Simulation summary

Task: estimate the PBEsol result for a neutral Ti-on-Ni antisite defect (Ti_Ni) in monoclinic TiNiSi4 in No. 12 (calculated in a cell of 36 atoms).
Answer: near-Fermi-level density of states (DOS, window half-width ≈ 0.4 eV) 0.366 states/eV per atom

Task: estimate the r2SCAN result for a Pd dopant on a Fe site (Pd_Fe) in L21 FeCo2Ge (1-in-8 replacement).
Answer: lattice parameter a 5.720 angstrom, ⟨dNN⟩ (dopant site, 8-fold coordination) 2.532 angstrom and relative change in volume per atom 0.843 %

Task: estimate the HSE06 result for the monoclinic Al5P2As2Sb(010) surface in No. 8 (slab thickness = 6.0 Å).
Answer: surface energy 0.8 J/m2

Task: estimate the HSE06+D3(BJ) result for an atomically thin sheet of monoclinic MoReS3Te in No. 6 (2L) (remark: doubtful).
Answer: WF 3.8 eV

Task: estimate the r2SCAN result for the (100) surface of ScZr2In3 in Cmmm (6.6 Å film).
Answer: WF 3.9 eV

Task: estimate the r2SCAN result for monoclinic Mo3W5N8 in No. 12.
Answer: volumetric mass density 13.61 g/cm³, mean NN distance 2.155 angstrom, lattice parameter a 23.54 angstrom, b 2.842 angstrom, c 4.918 angstrom and lattice parameter β (conventional cell) 102.0 deg

Q: What does HISS give for an atomically thin sheet of monoclinic Sb6Se4Te5 in No. 12 (1 layer thick)?
A: The conduction band minimum below the vacuum level is 4.5 eV.

Q: What does PBEsol+DMFT give for a Mn dopant on a Co site (Mn_Co) in trigonal BaCo2F6 in No. 162 (1-in-6 replacement)?
A: The largest paramagnetic-state d-shell local moment at long times is 4.912 Bohr magnetons and the max. d-shell μ_inst is 4.921 Bohr magnetons.